Computed values

crystal & symmetry & system & functional & remark & result \\
\hline
WMoSSe$_{3}$ & Pmc2$_{1}$ & - & r²SCAN+D3(BJ) & - & volume 20 Å³/atom \\
Zr$_{4}$FeCu$_{3}$ & P4/mmm & neutral iron vacancy, 32 atoms per supercell & TM & doubtful: the cells may be in different spin or electronic states, so their differences needn't come from the stated change & density of states within about 0.4 eV of the Fermi level 0.994 states/eV per atom; spin polarisation near the Fermi level -5.07 %; net spin moment of the cell 2.821 μB; largest spin moment on one atom 1.384 μB \\
V3Cr2Ru & P4/mmm & (110) surface, 6.2 Å film & DFT (r2SCAN) & - & density of states within about 0.2 eV of the Fermi level 1.216 states/eV per atom \\
ZnGePAs & Cc & - & hybrid DFT (HSE06) & - & volume 21 Å³/atom \\
PoSbBr & P3m1 & atomically thin sheet, 2 ML & HISS+SOC & doubtful & theoretical band gap 0.2 eV \\
Ti$_{5}$GaSb$_{2}$ & I4/mcm & - & r²SCAN+SOC & - & density of states within about 0.4 eV of the Fermi level 0.809 states/eV per atom \\
MgYAl$_{4}$ & P$\bar{3}$m1 & gold dopant on a magnesium site, sublattice concentration 1/6 & HISS+SOC & - & density of states within about 0.4 eV of the Fermi level 0.352 states/eV per atom \\
MnPd$_{6}$In & P4/mmm & lead dopant on an indium site, sublattice concentration 1/4 & AM05 & - & density of states within about 0.4 eV of the Fermi level 0.834 states/eV per atom; spin polarisation near the Fermi level 7.48 %; net spin moment of the cell 16.91 μB; largest spin moment on one atom 3.786 μB \\
SmCoSb$_{2}$ & P4/nmm & - & HSE12s & - & magnetic moment 2.0 μB/atom \\
U3Pd2PtIn3 & P-6 & - & MACE-MPA-0 (machine-learned potential) & - & bulk modulus 103 GPa \\
Y2Ga2Se & R-3m & (11-20) surface, 6.1 Å film & DFT (PBEsol) & - & work function 3.8 eV \\
Mo$_{2}$V$_{2}$S$_{5}$Te$_{3}$ & P3m1 & iodine dopant on a tellurium site (site 1 of 3), sublattice concentration 1/9 & r²SCAN+rVV10 & - & density of states within about 0.4 eV of the Fermi level 0.353 states/eV per atom; spin polarisation near the Fermi level -0.58 %; net spin moment of the cell 6.229 μB; largest spin moment on one atom 1.197 μB \\
YIr$_{2}$O$_{6}$ & P$\bar{3}$1m & (11$\bar{2}$0) slab, slab thickness = 7.8 Å & DFT (PBEsol) & not the ground state; doubtful & surface energy 1.4 J/m2 \\
GeSi$_{2}$ & P2$_{1}$/m & (100) slab, d$_{slab}$ = 11.0 Å, hydrogen termination & rev-vdW-DF2 & - & electron affinity 3.8 eV \\
Sr$_{5}$Ga$_{5}$Bi & P$\bar{6}$m2 & neutral strontium vacancy (5-fold site), 33 atoms per supercell & DFT (PBEsol) & - & density of states within about 0.4 eV of the Fermi level 0.356 states/eV per atom \\
HfZrN$_{2}$ & P$\bar{6}$m2 & - & r²SCAN+D3(BJ) & - & density of states within about 0.4 eV of the Fermi level 0.241 states/eV per atom \\